Calculated properties

crystal & case & functional & remark & result \\
\hline
substrate-free ZrO2 film 8 cation layers thick, cut parallel to the (011) plane of the monoclinic P21/c crystal & with 3 HCl taken up on each face per 38 Å² cell & LDA on r2SCAN+rVV10 geometries & not checked against measurements & specific surface energy (mean of both faces, relative to the crystal and free HCl at 0 K) -0.60 J m⁻²; excess energy over the bulk monoclinic (P21/c) polymorph and free HCl molecules at 0 K -176.8 meV per cation; ΔE_ads per HCl vs. the bare slab (exothermic if negative) -1.805 eV \\
diffusion of the interstitial H along the Σ13 (510)[001] symmetric tilt grain boundary in diamond-cubic Si & charge 0 & DFT-HSE06 & not checked against measurements & migration barrier along [001] 0.67 eV; migration barrier along [1-50] 0.63 eV; migration barrier along the easiest direction, referenced to bulk 0.24 eV; migration barrier in the easiest direction minus the bulk's, plus the segregation energy -0.53 eV \\
low-density non-crystalline InGaZnO4 (mass density 5.24 g/cm³) & O atom (bonded to 1 In and 2 Zn; to 1 In, 1 Ga and 2 Zn without the defect; 3.12 Å from the defect) at an O vacancy (charge 0; the missing O was bonded to 1 In, 2 Ga and 1 Zn; nearest metals Zn at 1.7 Å, Ga at 1.8 Å, Ga at 1.9 Å, In at 2.5 Å and Zn at 3.7 Å) & DFT-r2SCAN & such values missed their lab check; a learned potential made the glass & NQCC C_Q for ¹⁷O 4.94 MHz; η_Q 0.18 \\
amorphous In-Zn-O with In:Zn = 1:1 & O atom (bonded to 2 In and 2 Zn; 3.13 Å from the defect) at an O vacancy (charge 0; the missing O was bonded to 2 In and 2 Zn; nearest metals Zn at 1.6 Å, In at 2.0 Å, Zn at 2.1 Å, In at 2.3 Å and Zn at 3.4 Å) & LAK on r2SCAN geometries & such values missed their lab check; a learned potential made the glass; it may ionize in a larger cell; the sign means little, as η is near 1 & NQCC C_Q for ¹⁷O 1.64 MHz \\
surface reaction NiCl(ads) → Ni(ads) + Cl(ads) on Ni/Si-terminated NiSi(111) & - & RPBE//rev-vdW-DF2 & this method puts whole depositions too far uphill & energy of reaction with all species adsorbed separately -0.22 eV \\
rhodium thermal ALD on the Rh(111) surface by alternating RhF6 and CH3CH2OH pulses & doses: 10 Pa for 2 s then 100 Pa for 10 s, with 5 s purges & a mean-field microkinetic model on r2SCAN+rVV10//rev-vdW-DF2 (worse than guessing on published processes) & this model missed its lab check; saturation is unsure, as dense layers rebuild the surface; the slab's lower magnetic state isn't used; near this end, the outcome rests on a by-product's vapour pressure, which is very unsure & high-temperature end of the ALD window for a scan from 50 to 400 °C 200 °C \\
NiCl2(10-14) & top Ni atom (originally bonded to 5 Cl) carrying 2 PF3, 1.44 nm² cell & r2SCAN+rVV10 & another spin state is close in energy & Ni Bader charge 0.94 e; combined Bader charge of the ligands 0.21 e; Δz of the Ni atom (positive outward) 0.62 Å; bond length from the Ni atom to its nearest bonded surface atom 2.40 Å; number of remaining Ni–surface bonds 4 \\
the gas-phase ion-pair formation e⁻ + Al(GeH3)Cl2 → Al(GeH3)Cl⁺ + Cl⁻ + e⁻ & - & r2SCAN-D4//ωB97X-D3(BJ) & not checked against measurements & E_th (thermochemical, 0 K) 8.28 eV \\
a-InGaZnO (In:Ga:Zn = 1:1:2) & Zn atom (bonded to 4 O; 3.79 Å from the defect) at an O vacancy (charge 0; the missing O was bonded to 2 Ga and 1 Zn; nearest metals Ga at 1.6 Å, Ga at 1.6 Å, Zn at 2.4 Å, Zn at 3.2 Å and Zn at 3.6 Å) & HSE06 on r2SCAN geometries & such values missed their lab check; a learned potential made the glass & ⁶⁷Zn quadrupolar coupling constant C_Q 14.1 MHz \\
uncovered Ru(0001) substrate & one impact of a neutral 5 eV F atom, incident along the normal, aimed at a point 0.1 Å from the highest Ru atom, on a line that passes 0.10 Å from Ru at the top and 1.48 Å from Ru 2.0 Å below the top, slab at 0 K, at the moment of the greatest force on the projectile & RPBE on r2SCAN geometries & not checked against measurements; one trajectory, not a mean & potential energy change ΔE_pot from the resting slab and far-off projectile 4.33 eV \\
reaction Co(CH3NC(CH3)NCH2)(Me-amd)* → Co(Me-amd)* + CH3NC(CH3)NCH2* on Al/Co-terminated CoAl(110) & Me-amd: N,N'-dimethylacetamidinate & optB88-vdW//rev-vdW-DF2 & the same calculation in rev-vdW-DF2 missed its lab check; only an estimate, as no saddle converged & transition-state energy relative to the adsorbed reactant 0.39 eV \\
gas-phase dissociative ionization e⁻ + AlMe2(nPr) → AlMe(nPr) + CH3⁺ + 2 e⁻ & - & ωB97M-V//ωB97X-D3(BJ) & not checked against measurements & E_th (thermochemical, 0 K) 13.38 eV \\